DFT results

Task: estimate the PBEsol result for orthorhombic ScSiNO2 (No. 74).
Answer: electron effective mass 0.85 electron masses

Task: estimate the PBEsol result for monoclinic SrTiP2O8 (No. 15) (remark: doubtful).
Answer: electron effective mass 2.82 electron masses

Q: What does rev-vdW-DF2 give for trigonal GeBi4Se7 (No. 164) (remark: doubtful: the gap is so narrow that the bands may be inverted)?
A: The electron effective mass is 0.12 electron masses.

Task: estimate the LDA result for monoclinic CrSeBr (No. 12).
Answer: electron effective mass 0.53 electron masses